First-principles data

Within PBEsol on HSE06 geometries, Sc on Zr's site next to Y on Zr's site in monoclinic ZrO2 (space group P21/c) (charge -1, spin 1/2, about C1 symmetry, nucleus: Zr with 7 O at 2.06 to 2.29 Å, 4.88 Å from the atom with the most spin) (remark: this charge is never the stable one) is found to have a quadrupole coupling eQVzz/h of ⁹¹Zr of -22.6 MHz and a net spin on the atom (in its Voronoi cell) of 0.000 electrons.

C on O's site next to Si on Hf's site in HfZrO4 (space group Pc) (polar orthorhombic phase, Hf and Zr in alternate (001) planes, charge +1, spin 1/2, on the O site with 2 Hf and 1 Zr at a mean 2.11 Å, about C1 symmetry, nucleus: Zr with 7 O at 2.02 to 2.87 Å and 1 C at 2.45 Å, 2.45 Å from the atom with the most spin) was studied in hybrid DFT (HSE06) (remark: the sign means little, as η is near 1), where its quadrupole coupling eQVzz/h of ⁹¹Zr equals 31.3 MHz and its field-gradient asymmetry η equals 0.92.